Q: What does r²SCAN give for Hf2ZrHgB4 [P-6m2]?
A: The formation energy from the elements is -0.8 eV/atom.

Q: What does r²SCAN give for Tl4CaF6 [R-3c]?
A: The density ρ is 7.37 g/cm^3, the formation energy ΔE_cp relative to the most competing phases is 80 meV per atom and the crystal binding energy relative to isolated atoms is 3.87 eV/atom.

Task: estimate the r2SCAN+rVV10 result for BaGeSe3 [P21] (no spin).
Answer: formation energy from the elements -1.2 eV/atom

Q: What does r²SCAN give for LiCu9Zn7Al2 [R3m]?
A: The density ρ is 7.59 g/cm^3, the formation energy ΔE_cp relative to the most competing phases is 33 meV per atom, the crystal binding energy relative to isolated atoms is 2.99 eV/atom and the density of states at the Fermi level is 0.23 per eV per atom.

Task: estimate the r²SCAN result for NaTaO2 [R3m].
Answer: high-frequency dielectric constant 6.90, frequency of the lowest-lying optic mode at the zone centre 166 1/cm and ω_max(Γ) with LO–TO splitting 682 1/cm

Task: estimate the r2SCAN+rVV10 result for MnNbO4 [I41md].
Answer: magnetic moment 0.7 μB per atom

Q: What does r²SCAN give for BaZn2N2 [P-3m1]?
A: The magnetic moment is 0.0 μB per atom.

Task: estimate the r2SCAN+rVV10 result for Ba2SrI6 [I4/mmm].
Answer: lowest optical phonon frequency 25 1/cm and highest phonon frequency 127 1/cm